Calculated properties

Within r²SCAN, S on O's site next to Sc on Hf's site in monoclinic HfO2 (P21/c) (charge +3, on the O site with 3 Hf at 2.04 to 2.14 Å) is found to have a Bader partial charge q on one hafnium atom lying 3.0 Å from the defect center of 2.62 e, a Bader partial charge q on one hafnium atom lying 3.1 Å from the defect center of 2.62 e, a Bader partial charge q on one oxygen atom lying 3.1 Å from the defect center of -1.30 e, a Bader partial charge q on one oxygen atom lying 3.2 Å from the defect center of -1.37 e, a Bader partial charge q on one oxygen atom lying 3.4 Å from the defect center of -1.33 e and a Bader partial charge q on one hafnium atom lying 3.6 Å from the defect center of 2.65 e.